PBEsol run on ZnBe₄S₂Se₃ (Imm2) finished: E_f = -0.9 eV atom⁻¹
LDA run on ZnZr3Ti2 (P4/mmm) finished: E_f = -0.1 eV atom⁻¹